Task: estimate the DFT-r2SCAN result for an O atom (bonded to 1 In and 2 Ga; to 2 Ga without the defect; 2.86 Å from the defect) at an O vacancy holding one H (charge +1; as H on metal; the missing O was bonded to 1 In and 2 Zn; nearest metals Zn at 1.9 Å, In at 1.9 Å, Zn at 1.9 Å, Ga at 3.5 Å and Ga at 3.7 Å) in amorphous indium gallium zinc oxide with an atomic ratio of In:Ga:Zn = 1:2:1 (remark: not checked against measurements; a learned potential made the glass; includes a lasting rearrangement of the glass; without the cell's charged background, about 0.2 eV higher per unit of positive charge; with the core hole its sign may differ).
Answer: initial-state O 1s binding-energy shift (relative to its element's mean in the defect-free film) 0.30 eV and initial-state O 1s binding-energy shift (relative to the same atom without the defect) 0.08 eV

Task: estimate the r²SCAN on HSE06 geometries result for the nitrogen-beryllium pair (NB–BeB) in h-boron nitride (at the measured lattice, charge 0, spin 1/2, about Cs symmetry, nucleus: N with 1 N at 1.38 Å and 2 B at 1.46 to 1.48 Å, 1.38 Å from the atom with the most spin).
Answer: quadrupole coupling eQVzz/h of ¹⁴N 5.20 MHz and net spin on the atom (in its Voronoi cell) 0.074 electrons

Q: What does r²SCAN with semicore states give for an O atom (bonded to 1 In, 1 Ga and 2 Zn at 1.90 to 2.24 Å) in amorphous indium gallium zinc oxide with an atomic ratio of In:Ga:Zn = 3:2:1 (sample 4, generated by quenching, no defect introduced) (remark: such values missed their lab check; a learned potential made the glass)?
A: The quadrupole coupling C_Q of ¹⁷O is 2.48 MHz.

Q: What does DFT-HSE06 give for the yttrium-yttrium pair (YLa–YLa) in hexagonal lanthanum oxide (space group P-3m1) (energetically preferred configuration in each charge state) (remark: not checked against measurements)?
A: The change in formation energy at a hydrostatic volume change of -1.5% (charge 0) is -156 meV, the change in formation energy at a hydrostatic volume change of +1.5% (charge 0) is 146 meV, the change in formation energy at -2% biaxial strain in the (001) plane (charge 0) is -321 meV, the change in formation energy at +2% biaxial strain in the (001) plane (charge 0) is 246 meV, the change in formation energy at -1% strain under uniaxial stress along [100] in the most favourable orientation (charge 0) is -35 meV and the change in formation energy at +1% strain under uniaxial stress along [100] in the most favourable orientation (charge 0) is 17 meV.

Q: What does r²SCAN-D4//ωB97X-D3(BJ) give for OsO4 + GeH4 → OsO2(GeH3O)(OH) (addition, gas phase) (remark: not checked against measurements)?
A: The activation enthalpy at 298 K (from separated reactants, singlet path) is 51.0 kJ/mol.

Q: What does rev-vdW-DF2 give for the reaction Hf(N(CH3)2)4(g) + 1/3 Si3H8(g) → HfSi(s) + 4 CH3NCH2(g) + 10/3 H2(g) (remark: this method missed its lab check, putting depositions too far uphill)?
A: The electronic reaction energy is 4.82 eV, the reaction free energy with each gas at 1 bar (200 °C) is 0.34 eV, the reaction free energy with each gas at 1 bar (300 °C) is -0.44 eV and the reaction free energy with each gas at 1 bar (400 °C) is -1.23 eV.

Q: What does r²SCAN+rVV10 give for one O atom on free-standing graphene with a divacancy whose 4 rim atoms each carry one H (remark: a trap on the path costs more to leave; only between two bound sites, not for getting free)?
A: The zero-point correction to the barrier to pass through the sheet from where it lands is -0.03 eV.

Task: estimate the DFT-PBEsol result for the band of the skeletal bend at CH bonded to two C and Pt (mixed with the symmetric Pt-C stretch of CH3 bonded to Pt; the higher in wavenumber of 2 such; one mode per cell) at the reacting site after the step Pt(MeCp)Me3 → Pt(MeCp)Me2* + Me* on Ru(0001), with a quarter layer of O in hcp hollows (2×2) (1.0 nm² cell) (remark: such values missed their lab check in r2SCAN+rVV10; the product may have lower forms).
Answer: harmonic wavenumber 546 cm-1

Q: What does DFT-PBEsol give for the band of the Si-O stretch of OH bonded to Si (mixed with the bend of OH bonded to Si; motion of the slab's own bonds; 5 modes per cell) at the reacting site before the step O-H* + Hf(NEtMe)4 → O-Hf(NEtMe)3* + HNEtMe on α-cristobalite SiO2(101) with a single-silanol density of 4.9 nm⁻² (cell covering 1.6 square nanometres)?
A: The mean length of the stretching bonds is 1.641 Å.

Task: estimate the DFT-HSE06 result for an O atom (bonded to 3 Hf at 2.01 to 2.22 Å; 2.3 Å from the defect's centre; 2.3 Å into the amorphous HfO2 from the interface) at an O vacancy with added H (charge -1; 1.5 Å into the amorphous HfO2 from the interface) in a stack of amorphous SiO2 with an amorphous HfO2 overlayer (remark: one small model of the interface).
Answer: intrinsic-atomic-orbital (IAO) charge of O (ground state) -0.77 e

Task: estimate the DFT-r2SCAN result for a Zn atom (bonded to 4 O; 3.87 Å from the defect) at an O vacancy (charge +2; the missing O was bonded to 2 Ga and 2 Zn; nearest metals Ga at 2.2 Å, Zn at 2.4 Å, Zn at 2.5 Å, Ga at 2.6 Å and Ga at 3.2 Å) in amorphous Ga-Zn oxide (Ga:Zn = 1:1) (remark: not checked against measurements; a learned potential made the glass; without the cell's charged background, about 0.2 eV higher per unit of positive charge; with the core hole its sign may differ).
Answer: initial-state Zn 1s binding-energy shift (relative to its element's mean in the defect-free film) 0.03 eV and initial-state Zn 1s binding-energy shift (relative to the same atom without the defect) 0.13 eV

Q: What does ωB97X-D3(BJ) give for the gas-phase addition RuO4 + H2S → RuO3(OH)(SH) (remark: a species has a lower, rearranged form; a ground state's spin is unsure)?
A: The H-S distance (broken bond, in the product) is 2.64 Å, the H-S Mayer bond order (broken bond, in the product) is 0.00, the Ru-S distance (new bond in the product) is 2.28 Å, the Ru-S Mayer bond order (new bond in the product) is 1.08, the H-O distance (new bond in the product) is 0.97 Å and the H-O Mayer bond order (new bond in the product) is 0.95.

Q: What does ωB97M-V/SMD//B3LYP-D4 give for the cleavage of the Al–N bond by HCl in water for the AlCl2(H2O)-NHAl(OH)2(H2O) cluster model of AlN (extra explicit H2O: 3, etchant: 1 mol/L, preassociated, pathway: metal binds incoming ligand first) (remark: this method missed its lab check; a structure keeps a stray imaginary mode; includes the metal's uptake of water; the metal may hold too few waters; forms with a further bridge, which can be much lower, were left out)?
A: The electronic energy of the reactant complex relative to the separated reactants is -120.9 kJ/mol.

Task: estimate the optB88-vdW//rev-vdW-DF2 result for the reaction CH3OH* → CH3O* + H* on Rh(111) precovered with 1.9 (EtCp) per nm² (1.57 nm² cell) (remark: the same calculation in rev-vdW-DF2 missed its lab check on clean surfaces' barriers; any barrier to entering the layer is left out).
Answer: energy of the transition state relative to the gas-phase reactant 0.10 eV

Q: What does r²SCAN ΔSCF give for the O atom (of those within 4 Å) whose 1s level changes most at an O vacancy holding one H (charge -1; with two electrons trapped on metals) in amorphous In-Zn oxide (In:Zn = 1:3) (remark: not checked against measurements; a learned potential made the glass; without the cell's charged background, about 0.2 eV higher per unit of positive charge; most sites may ionize in a larger cell; some sites aren't minima in HSE06; some sites include a lasting rearrangement of the glass; most sites are probably less stable than at charge +1)?
A: The core-level O 1s binding-energy shift (relative to its element's mean in the defect-free film, mean over the 3 sites where it's bonded to 3 Zn) is -0.73 eV and the core-level O 1s binding-energy shift (relative to its element's mean in the defect-free film, mean over the 5 sites where it's bonded to 4 Zn) is -0.22 eV.

Q: What does rev-vdW-DF2 give for SiI3N(C(CH3)(NCH3))(CH3) adsorbed on Ni/Si-terminated NiSi(010) (axes b < a < c) (remark: this method missed its lab check; a lower, chelated state may have been missed)?
A: The adsorption energy (negative if bound) is -1.95 eV and the formation energy (against CH4(g), NH3(g), SiH4(g), HI(g) and H2(g)) is -0.12 eV.

Q: What does ωB97X-D3(BJ) give for gaseous CoCp(CO)(OH2) (name: aqua(carbonyl)(cyclopentadienyl)cobalt) (remark: a ground state's spin is unsure)?
A: The Hirshfeld spin population on the carbonyl ligand is -0.07 and the Hirshfeld spin population on the aqua ligand is 0.05.

Task: estimate the DD-r²SCAN result for the zirconium-beryllium pair (ZrAl–BeAl) in AlN (aluminum nitride) (energetically preferred configuration in each charge state) (remark: not checked against measurements).
Answer: relaxation volume (charge 0) 3.7 Å³, slope of the formation energy with tensile biaxial strain in the (001) plane (charge 0) -166 meV/%, slope of the formation energy with tensile strain under uniaxial stress along [100] (charge 0, minimum over orientations) -61 meV/% and slope of the formation energy with tensile strain under uniaxial stress along [100] (charge 0, maximum over orientations) -56 meV/%

Task: estimate the ωB97X-D3(BJ) result for gaseous MoCl4(thf)2⁺ (doublet, cation of: tetrachlorobis(tetrahydrofuran)molybdenum).
Answer: zero-point energy 6.727 eV

Task: estimate the r²SCAN + T-matrix and Boltzmann transport result for Co on Zn's site in wurtzite ZnO (space group P63mc) (charge +1, 4 unpaired electrons, no free-carrier scattering, 1e20 defects/cm³) (remark: this method missed its lab check on dopants that give free carriers; the defect's scattering is probably a little low; leaves out scattering by the defect's spin or reorientation; the change in the bonds probably reaches beyond the atoms calculated).
Answer: mean phonon-defect scattering rate from the force-constant change alone (1.5 THz) 0.42 ns⁻¹, mean phonon-defect scattering rate from the force-constant change alone (2 THz) 1.3 ns⁻¹, mean phonon-defect scattering rate from the force-constant change alone (3 THz) 20 ns⁻¹ and mean phonon-defect scattering rate from the force-constant change alone (4 THz) 21 ns⁻¹

Task: estimate the harmonic transition-state theory on rev-vdW-DF2 result for the reaction RuO4* → RuO3* + O* on Al-terminated RuAl(100) precovered with 16.7 H per nm² (1.07 nm² cell) (remark: this method missed its lab check on clean surfaces' barriers; the surface itself rearranges; the layer rearranges into a higher form than its reference, and a lower one may exist; the saddle has no imaginary mode on a rigid slab; may be too fast, as any rise to the separated fragments isn't counted).
Answer: log10 of the forward rate constant in s⁻¹ (200 °C) 3.3, log10 of the forward rate constant in s⁻¹ (300 °C) 5.0 and log10 of the forward rate constant in s⁻¹ (400 °C) 6.2

Q: What does DFT-r2SCAN give for the oxygen-nitrogen pair (OC–NC) in 4H-silicon carbide (4H polytype, charge -1, C1 symmetry, local vibrational mode: the 2nd highest of 2, in a phonon gap) (remark: its lab check passed, but had no case like this)?
A: The isotope shift of the harmonic wavenumber (¹⁸O in place of ¹⁶O at the defect's O) is -4.8 cm-1 and the isotope shift of the harmonic wavenumber (¹⁵N in place of ¹⁴N at the defect's N) is -0.8 cm-1.

Q: What does LAK on r²SCAN geometries give for an In atom (bonded to 6 O; 4.00 Å from the defect) at an O vacancy holding one H (charge -1; as H on metal; the missing O was bonded to 1 In and 2 Ga; nearest metals Ga at 1.7 Å, Ga at 1.9 Å, In at 2.2 Å, In at 3.2 Å and Ga at 3.5 Å) in amorphous In-Ga oxide (In:Ga = 1:2) (remark: such values missed their lab check, which had only other elements; a learned potential made the glass; the structure isn't a minimum in HSE06; metals trap two of the electrons, and in HSE06 such forms are almost never as stable as charge +1)?
A: The quadrupole coupling C_Q of ¹¹⁵In is 119 MHz.

Q: What does r²SCAN on r²SCAN+rVV10 geometries give for an F atom (bonded to Pt of the surface) of adsorbed atomic F on pristine platinum (111) substrate (adsorbed at an areal density of 0.94/nm²)?
A: The Bader charge of F (ground state) is -0.55 e, the Bader charge of F (with the core hole, counting its charge) is 0.01 e and the adsorbate's gain of Bader electrons with the core hole (which overstates the charge transfer) is 0.44.

Q: What does harmonic transition-state theory on RPBE//rev-vdW-DF2 give for bond scission in SiCl4* yielding SiCl3* + Cl* on Si-terminated Mo3Si(110) after adsorption of an additional 5.9 Si atoms nm⁻² (1.35 nm² of surface per periodic cell)?
A: The log10 of the backward rate constant in s⁻¹ (300 °C, per site at unit coverages) is 4.3 and the log10 of the reaction probability per collision from the gas (300 °C) is -18.3.

Task: estimate the harmonic transition-state theory on rev-vdW-DF2 result for the reaction SiI2N(CH3)2* → N(CH3)2* + SiI2* on Mo/Si-terminated tetragonal MoSi2(110) (remark: this method missed its lab check on barriers; an adsorbate has partly split; the barrier may be far too high, as the path may not begin at the reactant's lowest pose).
Answer: log10 of the forward rate constant in s⁻¹ (200 °C) -0.4, log10 of the forward rate constant in s⁻¹ (300 °C) 1.9 and log10 of the forward rate constant in s⁻¹ (400 °C) 3.4

Q: What does optB88-vdW//rev-vdW-DF2 give for hydrogen loss from adsorbed CH3CCH2 (CH3CCH2* → CH3CCH* + H*) on the Si/Ti-terminated C54-TiSi2(131) slab with bulk axes a < b < c (remark: the same calculation in rev-vdW-DF2 missed its lab check)?
A: The activation barrier from the adsorbed reactant is 0.42 eV.

Task: estimate the HSE06-D3(BJ)//r²SCAN+rVV10 result for the etch step *Zn + *SH + HCl(g) + H2O(g) → *Zn-Cl + H2O(g) + H2S(g) (HCl turning SH into H2S, with H2O as the proton's relay) on sphalerite-type ZnS(110) with one H2S per topmost Zn, of which one third are split into SH and H (simulation cell with a 1.22 nm² cross-section parallel to the surface) (remark: not checked against measurements; the reference surface relaxed to a lower form).
Answer: activation barrier (from the adsorbed state) 0.66 eV, transition-state energy (relative to the separated reactants) -0.29 eV and reverse barrier (from an intermediate) 0.12 eV

Task: estimate the r²SCAN ΔSCF on HSE06 geometries result for a Hf atom (bonded to 5 O at 1.91 to 2.18 Å; 3.5 Å from the defect's centre; 2.8 Å into the amorphous Hf0.5Zr0.5O2 from the SiO2/Hf0.5Zr0.5O2 interface nearest the channel's lower face) at interstitial H (charge +1; 1.0 Å into the amorphous Hf0.5Zr0.5O2 from the SiO2/Hf0.5Zr0.5O2 interface nearest the channel's lower face) in a stack of Hf0.5Zr0.5O2/SiO2/Si(001) (remark: atoms' shifts narrowly missed their lab check; one small model of the interface; without the defect, a final state kept from drawing electrons into an empty level; a final state kept from drawing electrons into an empty level; the frozen core made Hf's shifts 21% too large in test molecules).
Answer: core-level Hf 4f binding-energy shift (relative to the same atom without the defect) 0.19 eV

Q: What does DFT (LDA) give for a bilayer of α-In2Se3-type Al2Te3 (fourfold side down) sliding from AbBcA BcCaB to AbBcA CaAbC stacking (stacking sequence read from the bottom up, capital letters denote anions) (remark: not checked against measurements)?
A: The lattice constant (fixed at the lone layer's) is 4.035 Å.

Task: estimate the r²SCAN + transition-state theory with a kT/h prefactor result for a Si dangling bond (backed by three Si) near the interface of HfSiO4 on Si(001) (0.6 Å into the Si from interface 1, the upper (001) face of Si against HfSiO4, total charge 0, reaction: Si-H + H2O → Si-OH + H2) (remark: one path at one site in one model; not checked against measurements).
Answer: log10 of the zero-point-corrected forward rate per second (at 125 °C) -11.2, log10 of the zero-point-corrected forward rate per second (at 400 °C) -1.1, log10 of the zero-point-corrected reverse rate per second (at 125 °C) -5.3 and log10 of the zero-point-corrected reverse rate per second (at 400 °C) 2.4

Q: What does r²SCAN + Kubo-Greenwood on PBEsol geometries give for random substitution of aluminum by tungsten in CuAl2 (copper dialuminide) (space group I4/mcm) (18% of Al sites, equivalent to 11.9 per 100 total lattice sites, no thermal vibrations, isotropic average) (remark: a cell changed shape, which a film might not allow)?
A: The residual resistivity is 126 μΩ cm and the residual resistivity per defect concentration is 11 μΩ cm per % of sites.